Calculated properties

optB88-vdW//r2SCAN+rVV10 gives the reaction [C8H20NSi]* + HfCl4 → Cl* + [C8H20NSi]HfCl3* at a full inhibitor layer of (tert-butyl)(dimethylamino)dimethylsilane (bound by SiMe2(tBu)(NMe2) → SiC8H20N* + ½ H2; 2.0 per nm²) on bare W(110) (1.48 nm² cell) (remark: not checked against measurements; an unconfirmed saddle) a ΔE$_{TS}$ (vs. separated reactants) of 0.65 eV and a ΔE‡ (from the adsorbed state) of 1.31 eV.
optB88-vdW//r2SCAN+rVV10 gives the reaction HfCl4 → HfCl3* + Cl* at a full inhibitor layer of 1,3-diisopropylimidazol-2-ylidene (bound by IiPr → C9H15N2* + ½ H2; 1.9 per nm²), less one molecule per cell, on bare Ru(0001) surface (supercell area of 1.57 nm²) (remark: not checked against measurements) a ΔE$_{TS}$ (vs. separated reactants) of -2.74 eV, a ΔE‡ (from the adsorbed state) of 0.09 eV, an increase in TS energy caused by the inhibitor, relative to the uninhibited surface, each at its best site of -0.49 eV and a ΔE, separated reactants → adsorbed products of -2.78 eV.
r2SCAN+rVV10 predicts that the reaction [C3H3N2]H* + Hf(NMe2)4 → [C3H3N2]Hf(NMe2)3* + HNMe2 (Hf(NMe2)4 = tetrakis(dimethylamido)hafnium) at a full inhibitor layer of imidazole (bound by imidazole + OH* → C3H3N2* + H2O; 3.3 per nm²) on a-HfO$_{2}$ with an OH site density of 6.7 sites/nm² (supercell area of 1.19 nm²) (remark: not checked against measurements; one patch of a glass that a learned potential made) has a ΔE$_{TS}$ (vs. separated reactants) of -0.97 eV, a ΔE, separated reactants → adsorbed products of -1.83 eV and a ΔE$_{rxn}$ (separated reactants → separated products) of -1.21 eV.
rev-vdW-DF2//r2SCAN+rVV10 predicts that the reaction [C4H9S]* + Ru(EtCp)(NC4H4) → EtCp* + [C4H9S]Ru(NC4H4) (Ru(EtCp)(NC4H4) = (ethylcyclopentadienyl)(pyrrolyl)ruthenium) at a full inhibitor layer of butanethiol (bound by BuSH → C4H9S* + ½ H2; 6.1 per nm²) on bare Cu(111) surface (supercell area of 1.48 nm²) (remark: not checked against measurements; a structure isn't fully relaxed; a surface atom is drawn up, over an unknown barrier; an inhibitor lifts off the surface, over an unknown barrier; from a constrained structure, not a true saddle) has a ΔE$_{TS}$ (vs. separated reactants) of 4.23 eV and a ΔE‡ (from the adsorbed state) of 4.60 eV.
r2SCAN+rVV10 gives the reaction [C4H9S]* + MoO2(acac)2 → acac* + [C4H9S]MoO2(acac) (MoO2(acac)2 = bis(acetylacetonato)dioxomolybdenum) at a full inhibitor layer of butanethiol (bound by BuSH → C4H9S* + ½ H2; 5.6 per nm²), less one molecule per cell, on pristine TiN(100) (supercell area of 1.78 nm²) (remark: not checked against measurements; a higher saddle may lie on the way; a structure isn't fully relaxed; from a constrained structure, not a true saddle; the reference layer relaxed to a lower form) a ΔE$_{TS}$ (vs. separated reactants) of 2.04 eV.